Calculated properties

BaCuLaSSeTe (Pnma, orthorhombic); r2SCAN+rVV10; calculated lowest direct bandgap including spin-orbit interaction: 0.99 eV
I₇In₄Sc (C2/m, monoclinic); r2SCAN+rVV10; calculated lowest direct bandgap including spin-orbit interaction: 1.37 eV
Ba6W2ON6 (R-3); r2SCAN; calculated lowest direct bandgap including spin-orbit interaction: 1.26 eV
Ca2LaBiO6 (R-3); r2SCAN; calculated lowest direct bandgap including spin-orbit interaction: 3.18 eV